Within r²SCAN+rVV10 with HSE06 band edges, Cmcm CsCuO(110) on P63/mmc MoSe2(0001) is found to have an Ev(CsCuO) - Ev(MoSe2) of 0.723 eV and an Ec(CsCuO) - Ec(MoSe2) of 1.51 eV.
a P-3m1 MgO2H2(0001)/Pn-3m Cu2O(111) heterostructure was studied in r²SCAN+rVV10 with HSE06 band edges, where its Ev(MgO2H2) - Ev(Cu2O) equals -2.91 eV and its Ec(MgO2H2) - Ec(Cu2O) equals 1.68 eV.
Within HSE06 hybrid DFT, Cd1 Ga1 N1 O1 (space group Pca2_1) is found to have a theoretical direct band gap of 1.65 eV and a theoretical SOC-corrected band gap of 1.65 eV.
Within HSE06 + spin-orbit coupling, the ZnO–Mg0.3125Cd0.25Zn0.4375O heterointerface, strained to ZnO (10−10) is found to have an Ec(Mg0.3125Cd0.25Zn0.4375O) - Ec(ZnO) of -0.123 eV, a theoretical Eg(ZnO) of 2.47 eV and a theoretical Eg(Mg0.3125Cd0.25Zn0.4375O) of 2.54 eV.